Calculated properties

Compound, Case, Theory, Remark, Result
gas-phase ligand exchange Sc(Me-amd)Cp2 + AlH3 → ScH(Me-amd)Cp + AlH2Cp, "Me-amd: N,N'-dimethylacetamidinate", collision-limit rate theory on PBE0-D3(BJ)//ωB97X-D3(BJ), "not checked against measurements; no saddle was found, and the real rate may be far lower; the pair may be trapped as a complex", "log10 k∞ at 100 °C (upper limit, k∞ in cm³ molecule⁻¹ s⁻¹) -22.5; log10 k∞ at 200 °C (upper limit, k∞ in cm³ molecule⁻¹ s⁻¹) -19.3; log10 k∞ at 300 °C (upper limit, k∞ in cm³ molecule⁻¹ s⁻¹) -17.2; log10 k∞ at 400 °C (upper limit, k∞ in cm³ molecule⁻¹ s⁻¹) -15.7"
SiO2/4H-SiC structure with polar interfaces, Si atom (bonded to 3 C at 1.84 to 1.85 Å; 2.2 Å from the defect's centre; 1.2 Å into the 4H-SiC from the interface at the Si face (0001) of 4H-SiC) at an O vacancy with added F (charge 0; spin moment 1 μB; 1.0 Å into the amorphous SiO2 from the interface at the Si face (0001) of 4H-SiC) in a stack, HSE06 ΔSCF, atoms' shifts narrowly missed their lab check; one small model of the interface; the mean of any spin-split line; the frozen core made Si's shifts 12% too large in test molecules, Si 2p CLS vs. the mean BE inside defect-free 4H-SiC -0.09 eV
one nitrogen atom introduced into the amorphous Mo2C structure, "in one cell, at the highest saddle of the easiest endless path, with nearby atoms Mo 1.95, Mo 1.96, Mo 2.03, Mo 2.17 Å away", r2SCAN meta-GGA, "a learned potential made the glass; no mode is imaginary here, as the unstable one also moves the host", "vibration frequency of the softest of the three nitrogen modes in a static host 408 cm^-1; middle of the three N normal-mode frequencies in a rigid host 569 cm^-1; N vib. freq. (highest of 3, fixed host) 749 cm^-1"
amorphous In-Ga-Zn-O (In:Ga:Zn = 1:3:6), "Zn atom (bonded to 5 O; 2.66 Å from the defect) at an O vacancy holding one H (charge +1; as H on metal; the missing O was bonded to 1 Ga and 3 Zn; nearest metals Zn at 1.6 Å, Ga at 2.3 Å, Zn at 2.5 Å, Ga at 3.0 Å and Zn at 3.2 Å)", r2SCAN meta-GGA, "not checked against measurements; a learned potential made the glass; without the cell's charged background, about 0.2 eV higher per unit of positive charge; with the core hole its sign may differ", Zn 1s BE shift (initial state only) vs. mean Zn BE of the defect-free film 0.22 eV; initial-state Zn 1s core-level binding energy shift relative to the same atom in the defect-free structure 0.05 eV
dissociation of adsorbed N(CH3)2 into adsorbed CH3NCH2 and H on Co/Si-terminated CoSi(100) at a preadsorbed Si coverage of 12.8 nm⁻², 1.17 nm² surface supercell, harmonic transition-state theory on RPBE//rev-vdW-DF2, "the barrier may be too high, as the path starts above the reactants' lowest state; the surface itself rearranges", log10 of the forward rate constant in s⁻¹ at 200 °C -0.4; log10 of the forward rate constant in s⁻¹ at 300 °C 2.0; log10 of the forward rate constant in s⁻¹ at 400 °C 3.7
4H-silicon carbide, "aluminum–fluorine complex (Al_Si–F_C), lowest formation energy configuration for each q", HSE06 hybrid DFT, not checked against measurements, "ΔEf (q = 0) at a hydrostatic volume change ΔV/V0 = -1.5% 151 meV; ΔEf (q = 0) at a hydrostatic volume change ΔV/V0 = +1.5% -153 meV; strain-induced shift in formation energy under -2% in-plane biaxial strain on (001), charge state q = 0 60 meV; strain-induced shift in formation energy under +2% in-plane biaxial strain on (001), charge state q = 0 -211 meV; formation enthalpy change of the defect in charge state 0 with uniaxial loading along [100] to -1% strain, preferred orientation -76 meV; formation enthalpy change of the defect in charge state 0 with uniaxial loading along [100] to +1% strain, preferred orientation -82 meV"
HfO2/GaAs(110) with As_Ga near the interface, "4.9 Å deep in GaAs at the lower interface 2, GaAs(110)/HfO2, 4 As neighbours", HSE06 hybrid DFT, one site in one model; a metastable level; this method missed its lab check, "defect transition level (-1/-2) above EV of GaAs 0.92 eV; CTL (-1/-2) depth below the GaAs CBM 0.33 eV; E(-1/-2) − EV, with EV of amorphous HfO2 4.08 eV; CTL (-1/-2) depth below the a-HfO2 CBM 1.47 eV"
Al(N(CH3)3)* → Al* + N(CH3)3* on the Pt(111) surface, -, harmonic transition-state theory on r2SCAN+rVV10//rev-vdW-DF2, the same calculation in rev-vdW-DF2 missed its lab check on barriers, "log10 of the forward rate constant in s⁻¹ at 200 °C -3.5; log10 of the forward rate constant in s⁻¹ at 300 °C -0.5; log10 of the forward rate constant in s⁻¹ at 400 °C 1.5; 300 °C reverse rate constant per site at unit coverages, log10(k/s⁻¹) 5.3"